compound  case  functional  remark  Zr 3d core-level shift with respect to the mean binding energy in the interior of a-ZrO$_{2}$ without the defect [eV]
a-ZrO$_{2}$-coated a-Al$_{2}$O$_{3}$  Zr atom (bonded to 5 O at 1.92 to 2.28 Å; 1.8 Å from the defect's centre; 4.5 Å into the amorphous ZrO2 from the interface) at an O vacancy (charge 0; 5.7 Å into the amorphous ZrO2 from the interface) in a stack  HSE06 ΔSCF  atoms' shifts narrowly missed their lab check; one small model of the interface; includes a wider rearrangement of the stack  -1.15